With DFT (r2SCAN), we obtain for Cd2 S1 Se2 Sn1 [I4mm, No. 107] a crystallographic density D_x of 6.258 g/cm³, an average nearest-neighbor distance of 2.734 Å, a lattice parameter a of 4.082 Å, a lattice parameter c of 16.99 Å and a mean distance d_avg of the 6 nearest atoms from the Cd site of 2.858 Å.
With DFT (PBEsol), we obtain for ordered AgBr0.5Cl0.5 [P4/mmm, No. 123] a crystallographic density D_x of 6.376 g/cm³, an average nearest-neighbor distance of 2.772 Å, an average distance from Cl to its 6 nearest neighbors of 2.783 Å and an average distance from Br to its 6 nearest neighbors of 2.783 Å.
With DFT (PBE), we obtain for osmium monosilicide [Pm-3m, No. 221] a direction-averaged Drude plasma frequency of 6.269 eV, a product of resistivity and electron mean free path, averaged over directions of 15.20 10⁻¹⁶ Ω m² and a mean Fermi speed of 8.466 10⁵ m/s.
With DFT (PBEsol), we obtain for Ba1 Zn1 [Pm-3m, No. 221] a λ of 0.542 and a conduction-electron mean free path at room temperature of 5.504 nm.